Calculated properties

compound  space group  case  method  remark  result
Cs2MgI3Cl  Immm  -  PET-MAD-S 1.6 (machine-learned potential)  -  modulus of rigidity (Hill average) 8.91 GPa; modulus of elasticity (Hill average) 22.36 GPa; Poisson's ratio νH in the Hill approximation 0.255; vL (polycrystal) 2.598 km/s; transverse elastic wave velocity in the polycrystal 1.490 km/s; Debye temperature from elastic constants 142.0 K
ZnCdP4  Pc  -  DFT-PBEsol  -  modulus of rigidity (Hill average) 35.92 GPa; modulus of elasticity (Hill average) 91.87 GPa; highest zone-center phonon frequency of the computed cell 463.5 cm⁻¹; enthalpy of mixing ΔH_mix from the Pna21 end members CdP2 and ZnP2 13.97 meV atom⁻¹; Poisson's ratio νH in the Hill approximation 0.279; vL (polycrystal) 5.426 km/s
CuTaMg2  I4/mmm, tetragonal  -  EAM (force field)  -  modulus of rigidity (Hill average) 30.36 GPa; modulus of elasticity (Hill average) 80.32 GPa; elastic tensor component C11 122.7 GPa; elastic tensor component C12 43.88 GPa; elastic tensor component C13 64.74 GPa; elastic tensor component C33 89.92 GPa
GaAgHf4  I422, tetragonal  -  PET-MAD-S 1.6 (machine-learned potential)  -  modulus of rigidity (Hill average) 44.91 GPa; modulus of elasticity (Hill average) 118.4 GPa; elastic tensor component C11 167.6 GPa; elastic tensor component C12 84.35 GPa; elastic tensor component C13 68.75 GPa; elastic tensor component C33 195.6 GPa
ZnGa2SnN4  Pmm2  -  PET-OMat-S (machine-learned potential)  -  modulus of rigidity (Hill average) 81.70 GPa; modulus of elasticity (Hill average) 205.4 GPa; Poisson's ratio νH in the Hill approximation 0.257; vL (polycrystal) 6.393 km/s; transverse elastic wave velocity in the polycrystal 3.654 km/s; Debye temperature from elastic constants 515.8 K
Ir3Mg2Sb  P-3m1, trigonal  -  DFT-PBEsol  -  modulus of rigidity (Hill average) 58.62 GPa; modulus of elasticity (Hill average) 158.8 GPa; elastic tensor component C11 293.6 GPa; elastic tensor component C12 133.8 GPa; elastic tensor component C13 112.5 GPa; elastic tensor component C33 336.7 GPa
Cd4SO3  P63mc  -  PET-MAD-S 1.6 (machine-learned potential)  -  modulus of rigidity (Hill average) 12.63 GPa; modulus of elasticity (Hill average) 36.24 GPa; elastic tensor component C11 108.3 GPa; elastic tensor component C12 85.47 GPa; elastic tensor component C13 82.79 GPa; elastic tensor component C33 109.1 GPa
Hf2Zr2C  P-3m1  -  SevenNet-l3i5 (machine-learned potential)  -  modulus of rigidity (Hill average) 40.76 GPa; modulus of elasticity (Hill average) 107.7 GPa; elastic tensor component C11 165.3 GPa; elastic tensor component C12 73.92 GPa; elastic tensor component C13 68.57 GPa; elastic tensor component C33 151.7 GPa
CaHgF4  P4/mmm  1 + 1 superlattice  DFT-PBEsol  -  modulus of rigidity (Hill average) 27.29 GPa; modulus of elasticity (Hill average) 74.68 GPa; Poisson's ratio νH in the Hill approximation 0.368; vL (polycrystal) 4.543 km/s; transverse elastic wave velocity in the polycrystal 2.075 km/s; Debye temperature from elastic constants 290.1 K
Mo4AlPt3  Amm2  -  PET-OMat-S (machine-learned potential)  -  modulus of rigidity (Hill average) 92.34 GPa; modulus of elasticity (Hill average) 244.8 GPa; Poisson's ratio νH in the Hill approximation 0.326; vL (polycrystal) 5.150 km/s; transverse elastic wave velocity in the polycrystal 2.619 km/s; Debye temperature from elastic constants 351.5 K
ZnHgCd2Se4  Cm, monoclinic  -  PET-OMat-S (machine-learned potential)  -  modulus of rigidity (Hill average) 17.25 GPa; modulus of elasticity (Hill average) 45.97 GPa; Poisson's ratio νH in the Hill approximation 0.332; vL (polycrystal) 3.415 km/s; transverse elastic wave velocity in the polycrystal 1.712 km/s; Debye temperature from elastic constants 187.3 K
Ta3ZrY4As4  C2/m, monoclinic  -  DFT-PBEsol  -  modulus of rigidity (Hill average) 61.34 GPa; modulus of elasticity (Hill average) 156.7 GPa; highest zone-center phonon frequency of the computed cell 250.9 cm⁻¹; Poisson's ratio νH in the Hill approximation 0.277; vL (polycrystal) 4.748 km/s; transverse elastic wave velocity in the polycrystal 2.637 km/s
ScYO2H2  P-4m2, tetragonal  -  MACE-MPA-0 (machine-learned potential)  -  modulus of rigidity (Hill average) 78.97 GPa; modulus of elasticity (Hill average) 202.2 GPa; elastic tensor component C11 259.6 GPa; elastic tensor component C12 114.6 GPa; elastic tensor component C13 88.82 GPa; elastic tensor component C33 276.3 GPa
GaInMnTe4  I-4, tetragonal  -  DFT-PBEsol  not the ground state  modulus of rigidity (Hill average) 15.48 GPa; modulus of elasticity (Hill average) 39.54 GPa; elastic tensor component C11 43.68 GPa; elastic tensor component C12 25.63 GPa; elastic tensor component C13 21.57 GPa; elastic tensor component C33 41.41 GPa
AuMoV2  P4/mmm, tetragonal  -  PET-OMAD-S (machine-learned potential)  -  modulus of rigidity (Hill average) 75.33 GPa; modulus of elasticity (Hill average) 200.9 GPa; elastic tensor component C11 295.6 GPa; elastic tensor component C12 163.8 GPa; elastic tensor component C13 148.3 GPa; elastic tensor component C33 294.1 GPa
PbBaI  R-3m, rhombohedral  -  MACE-MPA-0+D3(BJ) (machine-learned potential)  -  modulus of rigidity (Hill average) 6.71 GPa; modulus of elasticity (Hill average) 16.86 GPa; elastic tensor component C11 29.31 GPa; elastic tensor component C12 15.60 GPa; elastic tensor component C13 6.19 GPa; elastic tensor component C33 9.95 GPa